1. β-gallium oxide, (Li(Ga) + N(O)) complex, charge +1, spin 1, on the Ga site with 4 O at a mean 1.84 Å and the O site with 3 Ga at a mean 1.91 Å, about C1 symmetry: r2SCAN on HSE06 geometries total spin population on the Ga atoms 0.07 electrons, total spin population on the Li atoms 0.01 electrons, total spin population on the N atoms 1.38 electrons, total spin population on the O atoms 0.54 electrons